{"formula": "a-Ta0.5Y0.5O1.45N0.36 on a 4H-SiC substrate", "xc": "r²SCAN with hybrid band edges", "remark": "a learned potential made the glass; this method failed a lab check: barrier for electrons", "conduction band offset ΔEc (positive if lower in 4H-SiC) [eV]": 0.014}
{"formula": "cubic Pt(100)/monoclinic Al2O3(100) contact", "xc": "r²SCAN+rVV10 with HSE06 band edges", "remark": "this method failed a lab check: a barrier's change between two metals on one substrate", "electron barrier height [eV]": 3.07, "hole barrier height [eV]": 3.57}
{"formula": "SnP3 on 6H-SiC(0001)", "xc": "r²SCAN with HSE06 band edges", "remark": "this method failed its lab check", "electron barrier height [eV]": 0.32, "hole barrier height [eV]": 2.59}
{"formula": "orthorhombic Cu3Al(001)/tetragonal CaMoO4(101) contact", "xc": "r²SCAN+rVV10 with HSE06 band edges", "remark": "this method failed a lab check: a barrier's change between two metals on one substrate", "electron barrier height [eV]": 0.64, "hole barrier height [eV]": 4.18}
{"formula": "P6/mmm SrAg5(0001) on P63/mmc WSe2(0001)", "xc": "r²SCAN+rVV10 with HSE06 band edges", "remark": "this method failed a lab check: a barrier's change between two metals on one substrate", "electron barrier height [eV]": 0.36, "hole barrier height [eV]": 1.05}
{"formula": "c-BN(001) with a Rh2Ge overlayer", "xc": "r²SCAN with HSE06 band edges", "remark": "this method failed its lab check", "electron barrier height [eV]": 3.71, "hole barrier height [eV]": 2.07}
{"formula": "ZnO(0001) with a Li overlayer", "xc": "r²SCAN with HSE06 band edges", "remark": "this method failed its lab check", "electron barrier height [eV]": -1.33, "hole barrier height [eV]": 3.83}
{"formula": "cubic Ir(111)/tetragonal CuBSe2(103) contact", "xc": "r²SCAN+rVV10 with HSE06 band edges", "remark": "this method failed a lab check: a barrier's change between two metals on one substrate", "electron barrier height [eV]": 1.74, "hole barrier height [eV]": 0.61}
{"formula": "Pt3Sn(111) on top of corundum-type Al2O3(01−12)", "xc": "r²SCAN+rVV10 with HSE06 band edges", "electron barrier height [eV]": 4.50}
{"formula": "TiN(001)/InP(001) heterojunction with Mg replacing In at the interface", "case": "1.43×10¹⁴ atoms/cm²", "xc": "r2SCAN", "remark": "a nearly equal site gives another shift; the Fermi level reaches a band edge; a lone dopant may differ; an idealized interface; this method failed its lab check on Si and Ge", "barrier height for electrons (ΦB,n) [eV]": 0.73, "barrier height for hole injection from the contact [eV]": 0.30}
{"formula": "Pm-3m LuMg(111) on P-3m1 Ba5Nb4O15(0001)", "xc": "r²SCAN+rVV10 with HSE06 band edges", "remark": "this method failed a lab check: a barrier's change between two metals on one substrate", "electron barrier height [eV]": 0.55, "hole barrier height [eV]": 3.55}
{"formula": "4H-SiC(000-1) with an YRh5 overlayer", "xc": "r²SCAN with HSE06 band edges", "remark": "this method failed its lab check", "electron barrier height [eV]": 1.00, "hole barrier height [eV]": 2.13}
{"formula": "Immm Nb3B4(001) on P42/mnm TiO2(100)", "xc": "r²SCAN+rVV10 with HSE06 band edges", "remark": "this method failed a lab check: a barrier's change between two metals on one substrate", "electron barrier height [eV]": 0.46, "hole barrier height [eV]": 2.92}
{"formula": "Ni(001) on top of α-cristobalite-type SiO2(001)", "xc": "r²SCAN+rVV10 with HSE06 band edges", "electron barrier height [eV]": 3.33, "measured": "Ni on SiO2 (amorphous): Schottky barrier for electrons = 3.65 eV (film)"}
{"formula": "SiGe(110) with a PdBi2 overlayer", "xc": "r²SCAN with HSE06 band edges", "remark": "this method failed its lab check", "electron barrier height [eV]": 0.76, "hole barrier height [eV]": 0.28}
{"formula": "substitutional As on the Si site at the TiC(111)/4H-SiC(0001) interface", "case": "3.05×10¹⁴ atoms/cm²", "xc": "r2SCAN", "remark": "the cell has a built-in field; a lone dopant may differ; an idealized interface; this method failed its lab check on Si and Ge", "barrier height for electrons (ΦB,n) [eV]": 0.84, "barrier height for hole injection from the contact [eV]": 1.76}